{"formula": "unsupported 4-cation-layer (010) slab cleaved from ferroelectric o-ZrO2 (Pca21)", "case": "polar axis c, bare", "xc": "r2SCAN+rVV10", "remark": "not checked against measurements", "average bond length in cation layer 1 from the surface (averaged over both surfaces) [Å]": 2.088, "average bond length in cation layer 2 from the surface (averaged over both surfaces) [Å]": 2.150}
{"formula": "m-Hf0.5Zr0.5O2 (-101) slab in vacuum (P21/c, 8 cation layers)", "case": "Hf and Zr in alternate planes, with 2 H2O taken up on each face per 35 Å² cell", "xc": "r2SCAN+rVV10", "remark": "not checked against measurements", "average bond length in cation layer 1 from the surface (averaged over both surfaces) [Å]": 2.119, "average bond length in cation layer 2 from the surface (averaged over both surfaces) [Å]": 2.135, "average bond length in cation layer 3 from the surface (averaged over both surfaces) [Å]": 2.134, "average bond length in cation layer 4 from the surface (averaged over both surfaces) [Å]": 2.134}
{"formula": "m-HfO2 (010) slab in vacuum (P21/c, 6 cation layers)", "case": "1×2 cell, bare", "xc": "r2SCAN+rVV10", "remark": "not checked against measurements", "average bond length in cation layer 1 from the surface (averaged over both surfaces) [Å]": 2.078, "average bond length in cation layer 2 from the surface (averaged over both surfaces) [Å]": 2.128, "average bond length in cation layer 3 from the surface (averaged over both surfaces) [Å]": 2.118}